Simulation summary

[r2SCAN+rVV10] layered hexagonal (held flat) GaN with Ca on 8.33% of the cation sites and Si on 8.33% of the cation sites, stress-free, one quasi-random Ga40Ca4Si4N48 cell: effective coordination number of N = 3.7, mean bond length of N = 1.960 Å
[r2SCAN+rVV10] Y-doped wurtzite Al₀.₆₇Sc₀.₃₃N with Y on 12.5% of cation sites, stress-free, one quasi-random Al26Sc16Y6N48 cell: effective coordination number of N = 3.7, mean bond length of N = 1.983 Å
[r2SCAN+rVV10] zinc blende AlN co-doped with 16.7% Li and 16.7% V on the cation sites, stress-free, one quasi-random Al32Li8V8N48 cell (remark: an electronic state is unsure): effective coordination number of N = 3.7, mean bond length of N = 1.880 Å
[r2SCAN+rVV10] vacancy-compensated Zn-doped zinc-blende Al₀.₆₇Sc₀.₃₃N (6.25% of cation sites substituted, 2.08% of N sites vacant), stress-free, one quasi-random Al29Sc16Zn3N47 cell: effective coordination number of N = 3.8, mean bond length of N = 1.951 Å
[r2SCAN+rVV10] GaN (wurtzite), Ca content 4.17% and Zr content 4.17% of cation sites, stress-free, one quasi-random Ga44Ca2Zr2N48 cell: effective coordination number of N = 3.9, mean bond length of N = 1.957 Å
[r2SCAN+rVV10] GaN in the flat-layer P6_3/mmc-type hexagonal structure (planarity imposed), with Zn on 8.33% and Ta on 4.17% of cation sites, stress-free, one quasi-random Ga42Zn4Ta2N48 cell: effective coordination number of N = 3.5, mean bond length of N = 1.945 Å
[r2SCAN+rVV10] Al₀.₆₇Sc₀.₃₃N in the sodium chloride structure with Ti occupying 2.08% of the cation positions and C occupying 2.08% of the anion positions, stress-free, one quasi-random Al31Sc16TiCN47 cell: effective coordination number of N = 5.8, mean bond length of N = 2.099 Å, effective coordination number of C = 5.8, mean bond length of C = 2.081 Å
[r2SCAN+rVV10] AlN (wurtzite), Zn content 8.33% and Ti content 8.33% of cation sites, (0001) film at 0% biaxial strain, one quasi-random Al40Zn4Ti4N48 cell: effective coordination number of N = 3.9, mean bond length of N = 1.900 Å
[r2SCAN+rVV10] tetragonal (P42/nmc) phase of ZrO₂ with cation-site Nb on 12.5% of cation sites and anion-site N on 6.25% of anion sites, stress-free, one quasi-random Zr28Nb4O60N4 cell: effective coordination number of N = 2.7, mean bond length of N = 2.029 Å
[r2SCAN+rVV10] layered hexagonal (held flat) Al0.75Sc0.25N with Zn on 4.17% of the cation sites and O on 4.17% of the anion sites, stress-free, one quasi-random Al34Sc12Zn2N46O2 cell: effective coordination number of N = 4.5, mean bond length of N = 1.995 Å, effective coordination number of O = 4.0, mean bond length of O = 2.027 Å
[r2SCAN+rVV10] zinc blende Al0.75Sc0.25N with La on 2.08% of the cation sites, stress-free, one quasi-random Al35Sc12LaN48 cell: effective coordination number of N = 3.8, mean bond length of N = 1.940 Å
[r2SCAN+rVV10] GaN (wurtzite), Zn content 33.3% and Ta content 16.7% of cation sites, stress-free, one quasi-random Ga24Zn16Ta8N48 cell: effective coordination number of N = 3.9, mean bond length of N = 1.972 Å
[r2SCAN+rVV10] (Ca, Hf)-codoped AlN in the rocksalt structure (8.33% and 8.33% of cation sites, respectively), stress-free, one quasi-random Al40Ca4Hf4N48 cell: effective coordination number of N = 5.6, mean bond length of N = 2.066 Å
[r2SCAN+rVV10] zinc blende GaN with Ca on 25% of the cation sites and Si on 25% of the cation sites, stress-free, one quasi-random Ga24Ca12Si12N48 cell: effective coordination number of N = 3.0, mean bond length of N = 1.882 Å
[r2SCAN+rVV10] AlN in the flat-layer P6_3/mmc-type hexagonal structure (planarity imposed), with Mg on 16.7% and Si on 16.7% of cation sites, stress-free, one quasi-random Al32Mg8Si8N48 cell: effective coordination number of N = 4.4, mean bond length of N = 1.931 Å
[r2SCAN+rVV10] wurtzite Al₀.₇₅Sc₀.₂₅N doped with Si (6.25% of cation sites), charge-compensated by cation vacancies (2.08% of cation sites), (0001) film at 0% biaxial strain, one quasi-random Al32Sc12Si3N48 cell: effective coordination number of N = 3.6, mean bond length of N = 1.912 Å